Calculated properties

(0001)-oriented Cs₂La₂S₃ surface [P3̄m1] by r²SCAN+rVV10 => WF 2.6 eV
Ge₂Rh₂Tm [I4/mmm] by r2SCAN => bulk elastic modulus 152 GPa
As₅GaIn₄ [C2] by HSE06 => formation energy from the elements -0.4 eV/atom
InScSe₂ [P6₃/mmc] by r²SCAN+rVV10 => calculated density 5.30 g cm⁻³, signed distance to the hull of all other phases (positive above) 32 meV per atom, crystal binding energy relative to isolated atoms 4.43 eV/atom
BaO₁₇V₁₀ [C2/c] by r²SCAN+U => formation energy from the elements -2.6 eV/atom
Rb₃SbTe₃ [P2₁3] by r²SCAN+rVV10 => G 6 GPa, modulus of elasticity in tension 16 GPa
Sb4Se3S3 [P21/m], (10-2) surface by r²SCAN+rVV10 => E_surf 0.3 J/m²
AcLiMg₇N₁₆Zn₁₅ [P3m1] by r²SCANh => formation energy from the elements -0.4 eV/atom
Pb2Sc14N10S3 [P-6m2] by r2SCAN => flatness of the Wulff polyhedron 3.51, proportion of the equilibrium particle surface occupied by the dominant facet type 66 %, Wulff-shape surface energy Σγ_hkl A_hkl/ΣA_hkl 0.73 J/m², E_form (5 nm NP) -1.823 eV/atom, degree of sphericity of the equilibrium crystal habit 0.68
(201̄)-oriented BSe surface [C2/m] by r²SCAN+rVV10 => E_vac − E_VBM 5.5 eV
O₇SrW₂ [P1̄] by r2SCAN => formation energy from the elements -2.6 eV/atom
Ca₂Ge₃O₈ [R3̄c] by r2SCAN => G 73 GPa, modulus of elasticity in tension 184 GPa
(213̄1)-oriented PtTa₄Zn₂ surface [P6/mmm] by r2SCAN => E_surf 2.5 J/m²
(110)-oriented Re₄Si₆W₃Zr₅ surface [Amm2] by r2SCAN => WF 3.6 eV
AlGaN₂ [Pmc2₁] by r2SCAN => calculated density 4.76 g cm⁻³, signed distance to the hull of all other phases (positive above) 3 meV per atom, crystal binding energy relative to isolated atoms 5.14 eV/atom
GdIn₁₃Se₂₀Te [P1] by r²SCAN+rVV10 => formation energy from the elements -0.7 eV/atom
GaMgN₃Si [P2₁] by a calculation of effective masses (r²SCAN on HSE06's structure, without spin-orbit coupling) => conduction-band density of states effective mass 0.31 m₀, DOS effective mass m_d* for holes 5.37 m₀, mean hole effective mass m_h* 3.89 m₀, smallest vertical gap to the next band up among states near the conduction band edge 1.35 eV, lightest principal electron mass 0.30 m₀, electron effective mass in the heaviest direction 0.32 m₀
Ti3Cr2Tc2 [R-3m] by r2SCAN => G 77 GPa, modulus of elasticity in tension 196 GPa
CaCoSi2O6 [C2/c] by r²SCAN+U => G 64 GPa, modulus of elasticity in tension 163 GPa
Sc2SiTe [R-3m], (10-14) surface by BEEF-vdW, on RPBE's structures => BEEF-vdW oxygen adsorption energy E_ads -1.55 eV
(112̄1)-oriented La₃Li₃Pd₂Ru surface [P6̄2m] by r²SCAN+rVV10 => E_surf 0.9 J/m²
B₃O₆Y [Ibam] by r2SCAN => formation energy from the elements -3.0 eV/atom
BeCa₂Sb₂ [I4̄2d] by r²SCANh => formation energy from the elements -0.9 eV/atom
N₉SrTh₂Zr₆ [C2/m] by r2SCAN => V/N 14 Å3/atom
KMg₄P₃ [P4/mmm] by HSE06 => calculated energy band gap 1.9 eV
Hf₃Te₄ [P6₃/m] by r²SCAN+rVV10 => magnetization M 0.0 μB per atom
AlRe₅V₃W [P4mm] by r2SCAN => bulk elastic modulus 291 GPa
Ba₆CaNi₂O₁₈W₃ [I4/m] by r2SCAN => V/N 14 Å3/atom
Ba₂₅Cs₂O₂₈Ti₂ [P4mm] by r²SCAN+rVV10 => calculated density 5.18 g cm⁻³, crystal binding energy relative to isolated atoms 5.35 eV/atom
Al₄Zn [R3̄m] by r2SCAN => magnetization M 0.0 μB per atom
La₃Pd₂ [R3̄] by r2SCAN => V/N 28 Å3/atom
HfTa5O8(PO4)2(P2O7)F3 [P-1] by r²SCAN+rVV10 => G 56 GPa, modulus of elasticity in tension 121 GPa